Relaxed structures from a DFT study of these cases:
- interstitial H in ZrSi2 (Cmcm)
- interstitial H next to a vacancy of Zr in ZrSi2 (Cmcm)
- off-center H on Si's site in ZrSi2 (Cmcm)

They can include metastable forms and reference structures, such as a clean host or a free molecule. Learned potentials proposed many of the starting structures, and made any amorphous part.

A periodic cell (HSi143Zr72), relaxed in r2SCAN:
216
Lattice="-11.0661 0 10.9963 -11.0661 0 -10.9963 0 -14.8708 10.9963" pbc="T T T"
Si -12.912 -0.736 -8.26
Si -9.219 -0.764 -8.249
Si -12.91 -3.716 -6.413
Si -9.223 -3.713 -6.414
Zr -11.069 -1.574 -6.418
Si -11.054 -8.203 -4.59
Zr -12.908 -5.867 -4.578
Zr -9.224 -5.861 -4.578
Si -11.067 -3.724 -4.58
Si -16.599 -0.77 -4.58
Si -12.911 -0.772 -4.58
Si -9.224 -0.772 -4.582
Si -5.535 -0.771 -4.584
Si -11.066 -6.707 -2.729
Si -16.596 -3.719 -2.746
Si -12.91 -3.72 -2.747
Si -9.224 -3.718 -2.747
Si -5.532 -3.71 -2.749
Zr -14.755 -1.578 -2.748
Zr -11.067 -1.578 -2.749
Zr -7.377 -1.575 -2.75
Zr -11.019 -13.297 -0.921
Si -9.238 -11.15 -0.916
Si -14.702 -8.296 -0.917
Si -11.105 -8.31 -0.916
Si -7.37 -8.196 -0.916
Zr -16.601 -5.865 -0.918
Zr -12.908 -5.868 -0.916
Zr -9.215 -5.859 -0.916
Zr -5.525 -5.856 -0.916
Si -14.755 -3.728 -0.916
Si -11.065 -3.727 -0.916
Si -7.377 -3.724 -0.916
Si -3.687 -3.715 -0.915
Si -16.601 -0.765 -0.916
Si -12.912 -0.771 -0.916
Si -9.224 -0.771 -0.916
Si -5.533 -0.759 -0.919
Si -20.294 -0.742 -0.917
Si -1.843 -0.733 -0.914
Si -14.776 -11.146 0.945
Si -11.07 -11.145 0.9
Si -7.37 -11.143 0.919
Zr -9.204 -9 0.918
Si -14.749 -6.708 0.899
Si -11.068 -6.71 0.896
Si -7.373 -6.664 0.918
Si -16.597 -3.719 0.913
Si -12.911 -3.721 0.914
Si -9.224 -3.717 0.915
Si -5.532 -3.708 0.914
Si -1.843 -3.705 0.915
Zr -18.445 -1.575 0.914
Zr -14.755 -1.579 0.916
Zr -11.067 -1.577 0.917
Zr -7.381 -1.574 0.917
Zr -3.685 -1.56 0.913
Zr -12.91 -8.999 0.974
Zr -7.376 -13.295 2.748
Si -12.911 -11.167 2.729
Si -9.256 -11.155 2.713
Si -5.537 -11.156 2.746
Si -18.444 -8.2 2.748
Zr -20.289 -5.859 2.748
Zr -16.596 -5.863 2.745
Zr -12.909 -5.868 2.744
Zr -9.224 -5.864 2.745
Zr -5.529 -5.857 2.749
Zr -1.843 -5.858 2.747
Si -18.444 -3.724 2.747
Si -14.753 -3.727 2.747
Si -11.067 -3.726 2.748
Si -7.377 -3.723 2.75
Si -3.686 -3.716 2.747
Si -0.001 -3.716 2.746
Si -16.6 -0.772 2.746
Si -12.912 -0.771 2.749
Si -9.223 -0.771 2.749
Si -5.536 -0.768 2.75
Zr -14.76 -13.301 2.763
Zr -11.062 -13.301 2.763
Si -14.761 -8.206 2.757
Si -11.059 -8.208 2.755
Si -7.374 -8.199 2.751
Si -3.685 -8.203 2.752
Si -12.911 -14.102 4.588
Si -9.223 -14.106 4.583
Si -14.756 -11.151 4.59
Si -11.063 -11.151 4.588
Si -18.445 -11.147 4.584
Si -7.383 -11.148 4.575
Si -3.688 -11.149 4.582
Zr -16.6 -9.008 4.584
Zr -12.91 -9.015 4.582
Zr -9.219 -9.009 4.585
Zr -5.535 -9.007 4.58
Si -18.442 -6.661 4.581
Si -14.753 -6.664 4.582
Si -11.066 -6.666 4.582
Si -7.377 -6.661 4.583
Si -3.686 -6.663 4.581
Si -16.598 -3.714 4.579
Si -12.91 -3.717 4.579
Si -9.222 -3.714 4.58
Si -5.53 -3.713 4.584
Zr -18.444 -1.578 4.58
Zr -14.753 -1.574 4.582
Zr -11.068 -1.574 4.583
Zr -7.377 -1.577 4.583
Zr -3.687 -1.573 4.58
Zr -18.44 -13.295 6.413
Zr -14.756 -13.298 6.42
Zr -11.067 -13.299 6.419
Zr -7.382 -13.301 6.413
Zr -3.701 -13.3 6.403
Si -16.6 -11.156 6.414
Si -12.912 -11.16 6.418
Si -9.228 -11.159 6.41
Si -5.559 -11.164 6.395
Si -1.85 -11.164 6.446
Si -18.439 -8.198 6.413
Si -14.751 -8.202 6.413
Si -11.066 -8.204 6.413
Si -7.377 -8.2 6.415
Si -3.691 -8.199 6.408
Zr -16.594 -5.858 6.414
Zr -12.909 -5.86 6.415
Zr -9.224 -5.86 6.415
Zr -5.529 -5.865 6.419
Si -18.443 -3.724 6.414
Si -14.753 -3.718 6.417
Si -11.068 -3.717 6.417
Si -7.378 -3.724 6.416
Si -3.687 -3.725 6.416
Si -9.219 -0.766 6.415
Si -12.913 -0.746 6.423
Si -16.6 -14.104 8.248
Si -12.912 -14.108 8.249
Si -9.225 -14.108 8.248
Si -5.538 -14.103 8.245
Si -7.382 -11.151 8.248
Si -3.705 -11.155 8.213
Si -22.112 -11.137 8.249
Si -18.434 -11.143 8.244
Si -11.067 -11.149 8.25
Zr -20.267 -8.997 8.244
Zr -16.592 -9.004 8.245
Zr -12.908 -9.009 8.248
Zr -9.223 -9.009 8.246
Zr -5.533 -9.018 8.248
Zr -1.832 -8.982 8.186
Si -18.438 -6.663 8.245
Si -14.751 -6.666 8.247
Si -11.067 -6.667 8.247
Si -7.379 -6.665 8.246
Si -12.909 -3.706 8.246
Si -9.223 -3.71 8.248
Zr -14.753 -1.567 8.25
Zr -11.069 -1.566 8.247
Zr -7.379 -1.575 8.249
Si -14.751 -11.147 8.25
Si -3.681 -6.703 8.266
H -2.757 -11.551 9.486
Zr -18.439 -13.286 10.079
Zr -14.754 -13.296 10.081
Zr -11.068 -13.298 10.081
Zr -7.387 -13.296 10.082
Zr -3.724 -13.272 10.07
Si -16.594 -11.154 10.08
Si -12.909 -11.157 10.081
Si -9.228 -11.158 10.082
Si -5.558 -11.152 10.082
Si -14.75 -8.199 10.08
Si -11.066 -8.201 10.08
Si -7.378 -8.201 10.077
Zr -12.909 -5.856 10.08
Zr -9.226 -5.86 10.079
Si -11.065 -3.715 10.079
Si -7.377 -3.725 10.079
Si -20.285 -14.09 11.915
Si -16.6 -14.103 11.913
Si -12.912 -14.107 11.913
Si -9.224 -14.107 11.913
Si -5.538 -14.097 11.917
Si -1.842 -14.028 11.894
Si -14.752 -11.147 11.912
Si -11.067 -11.149 11.912
Si -7.383 -11.146 11.917
Zr -16.593 -9.004 11.915
Zr -12.909 -9.009 11.915
Zr -9.224 -9.007 11.914
Zr -5.548 -8.999 11.916
Si -14.751 -6.666 11.913
Si -11.067 -6.667 11.912
Si -7.379 -6.666 11.913
Si -9.223 -3.71 11.911
Zr -11.07 -1.565 11.912
Zr -14.757 -13.295 13.744
Zr -11.066 -13.298 13.743
Zr -7.38 -13.296 13.746
Si -12.909 -11.16 13.746
Si -5.514 -11.154 13.722
Si -11.066 -8.202 13.747
Si -9.225 -11.158 13.75
Si -16.605 -14.109 15.573
Si -12.912 -14.102 15.575
Si -9.221 -14.105 15.577
Si -5.534 -14.105 15.581
Si -11.057 -11.15 15.571
Zr -12.909 -9.014 15.582
Zr -9.218 -9.006 15.575
Si -11.064 -6.662 15.577
Zr -11.062 -13.299 17.398
Si -9.248 -11.153 17.439
Si -9.216 -14.093 19.238
Si -12.909 -14.055 19.253

A periodic cell (HSi143Zr72), relaxed in r2SCAN:
216
Lattice="-11.0661 0 10.9963 -11.0661 0 -10.9963 0 -14.8708 10.9963" pbc="T T T"
Si -9.222 -0.76 -8.25
Si -12.91 -0.767 -8.245
Si -12.91 -3.718 -6.408
Si -9.221 -3.713 -6.411
Zr -11.064 -1.575 -6.412
Si -11.056 -8.203 -4.588
Zr -12.91 -5.869 -4.573
Zr -9.223 -5.862 -4.576
Si -11.067 -3.726 -4.578
Si -16.602 -0.768 -4.579
Si -12.91 -0.772 -4.579
Si -9.219 -0.768 -4.579
Si -5.532 -0.76 -4.579
Si -11.059 -11.125 -2.749
Si -11.066 -6.712 -2.725
Si -16.599 -3.716 -2.745
Si -12.91 -3.72 -2.745
Si -9.222 -3.716 -2.745
Si -5.53 -3.712 -2.749
Zr -14.756 -1.577 -2.748
Zr -11.065 -1.577 -2.748
Zr -7.372 -1.574 -2.748
Zr -11.08 -13.278 -0.916
Si -9.248 -11.143 -0.916
Si -14.714 -8.324 -0.916
Si -11.106 -8.324 -0.916
Si -7.369 -8.194 -0.916
Zr -16.607 -5.858 -0.916
Zr -12.91 -5.872 -0.916
Zr -9.214 -5.858 -0.916
Zr -5.526 -5.859 -0.916
Si -14.755 -3.727 -0.916
Si -11.066 -3.727 -0.916
Si -7.376 -3.725 -0.916
Si -3.689 -3.721 -0.916
Si -16.604 -0.766 -0.916
Si -12.91 -0.772 -0.916
Si -9.217 -0.766 -0.916
Si -20.298 -0.746 -0.916
Si -5.522 -0.746 -0.916
Si -1.844 -0.745 -0.916
Si -14.762 -11.125 0.916
Si -11.059 -11.125 0.916
Si -7.372 -11.142 0.919
Zr -9.2 -8.995 0.92
Si -14.755 -6.712 0.892
Si -11.066 -6.712 0.892
Si -7.372 -6.663 0.919
Si -16.599 -3.716 0.912
Si -12.91 -3.72 0.912
Si -9.222 -3.716 0.912
Si -5.53 -3.712 0.916
Si -1.844 -3.712 0.92
Zr -18.449 -1.574 0.915
Zr -14.756 -1.577 0.915
Zr -11.065 -1.577 0.915
Zr -7.372 -1.574 0.915
Zr -3.689 -1.579 0.919
Zr -12.91 -8.984 0.979
Zr -7.377 -13.294 2.749
Si -12.91 -11.16 2.72
Si -9.25 -11.152 2.72
Zr -16.597 -5.862 2.743
Zr -12.91 -5.869 2.74
Zr -9.223 -5.862 2.743
Si -18.444 -3.722 2.749
Si -14.754 -3.726 2.745
Si -11.067 -3.726 2.745
Si -7.377 -3.722 2.749
Si -3.688 -3.721 2.749
Si -16.602 -0.768 2.747
Si -12.91 -0.772 2.746
Si -9.219 -0.768 2.747
Si -5.532 -0.76 2.746
Zr -14.753 -13.298 2.757
Zr -11.068 -13.298 2.757
Si -5.535 -11.157 2.751
Si -18.448 -8.198 2.751
Si -14.765 -8.203 2.756
Si -11.056 -8.203 2.756
Si -7.373 -8.198 2.751
Si -3.687 -8.202 2.752
Zr -20.291 -5.859 2.752
Zr -5.53 -5.859 2.752
Zr -1.844 -5.861 2.752
Si -12.91 -14.107 4.586
Si -9.222 -14.101 4.583
Si -18.443 -11.147 4.582
Si -14.757 -11.15 4.587
Si -11.064 -11.15 4.587
Si -7.377 -11.147 4.582
Si -3.691 -11.15 4.577
Zr -16.602 -9.007 4.585
Zr -12.91 -9.014 4.58
Zr -9.219 -9.007 4.585
Zr -5.536 -9.007 4.579
Si -18.443 -6.661 4.582
Si -14.755 -6.663 4.58
Si -11.066 -6.663 4.58
Si -7.377 -6.661 4.582
Si -3.689 -6.663 4.584
Si -16.6 -3.713 4.578
Si -12.91 -3.718 4.575
Si -9.221 -3.713 4.578
Si -5.534 -3.713 4.586
Zr -18.443 -1.572 4.582
Zr -14.757 -1.575 4.579
Zr -11.064 -1.575 4.579
Zr -7.377 -1.572 4.582
Zr -3.691 -1.575 4.584
Zr -18.443 -13.294 6.414
Zr -14.756 -13.298 6.42
Zr -11.065 -13.298 6.42
Zr -7.378 -13.294 6.414
Zr -3.687 -13.298 6.407
Si -16.601 -11.157 6.413
Si -12.91 -11.16 6.417
Si -9.22 -11.157 6.413
Si -5.504 -11.152 6.444
Si -1.844 -11.16 6.443
Si -18.439 -8.198 6.413
Si -14.753 -8.202 6.411
Si -11.068 -8.202 6.411
Si -7.382 -8.198 6.413
Si -3.699 -8.203 6.408
Zr -16.596 -5.859 6.412
Zr -12.91 -5.861 6.412
Zr -9.225 -5.859 6.412
Zr -5.531 -5.862 6.42
Si -18.443 -3.722 6.415
Si -14.755 -3.721 6.415
Si -11.066 -3.721 6.415
Si -7.378 -3.722 6.415
Si -3.688 -3.726 6.419
Si -12.91 -0.767 6.412
Si -9.222 -0.76 6.417
Si -16.603 -14.102 8.249
Si -12.91 -14.107 8.249
Si -9.218 -14.102 8.249
Si -5.526 -14.085 8.249
Si -18.438 -11.142 8.245
Si -14.753 -11.148 8.249
Si -11.068 -11.148 8.249
Si -7.382 -11.142 8.245
Si -3.696 -11.125 8.248
Zr -20.266 -8.995 8.244
Zr -16.593 -9.005 8.245
Zr -12.91 -9.009 8.246
Zr -9.228 -9.005 8.245
Zr -5.554 -8.995 8.244
Zr -1.844 -8.984 8.185
Si -18.438 -6.663 8.245
Si -14.752 -6.666 8.246
Si -11.068 -6.666 8.246
Si -7.383 -6.663 8.245
Si -12.91 -3.712 8.244
Si -9.224 -3.712 8.247
Zr -14.755 -1.579 8.245
Zr -11.066 -1.579 8.245
Zr -7.383 -1.574 8.249
Si -3.689 -6.712 8.272
Zr -18.447 -13.285 10.08
Zr -14.756 -13.297 10.08
Zr -11.065 -13.297 10.08
Zr -7.374 -13.285 10.08
Zr -3.675 -13.278 10.08
H -1.844 -12.386 10.08
Si -16.597 -11.154 10.08
Si -12.91 -11.159 10.08
Si -9.224 -11.154 10.08
Si -5.507 -11.143 10.08
Si -14.751 -8.199 10.08
Si -11.07 -8.199 10.08
Si -7.386 -8.194 10.08
Zr -12.91 -5.859 10.08
Zr -9.229 -5.859 10.08
Si -11.066 -3.721 10.08
Si -7.379 -3.725 10.08
Si -20.295 -14.085 11.91
Si -16.603 -14.102 11.911
Si -12.91 -14.107 11.911
Si -9.218 -14.102 11.911
Si -5.526 -14.085 11.91
Si -1.844 -14.096 11.921
Si -14.753 -11.148 11.911
Si -11.068 -11.148 11.911
Si -7.382 -11.142 11.915
Zr -16.593 -9.005 11.915
Zr -12.91 -9.009 11.914
Zr -9.228 -9.005 11.915
Zr -5.554 -8.995 11.916
Si -14.752 -6.666 11.914
Si -11.068 -6.666 11.914
Si -7.383 -6.663 11.915
Si -9.224 -3.712 11.913
Zr -11.066 -1.579 11.915
Zr -14.756 -13.298 13.74
Zr -11.065 -13.298 13.74
Zr -7.378 -13.294 13.746
Si -12.91 -11.16 13.743
Si -9.22 -11.157 13.747
Si -5.504 -11.152 13.716
Si -11.068 -8.202 13.749
Si -11.066 -3.721 13.745
Si -16.598 -14.101 15.577
Si -12.91 -14.107 15.574
Si -9.222 -14.101 15.577
Si -5.532 -14.101 15.58
Si -11.064 -11.15 15.573
Zr -12.91 -9.014 15.579
Zr -9.219 -9.007 15.575
Si -11.066 -6.663 15.58
Zr -11.068 -13.298 17.403
Si -9.25 -11.152 17.44
Si -12.91 -14.096 19.236
Si -9.229 -14.085 19.246
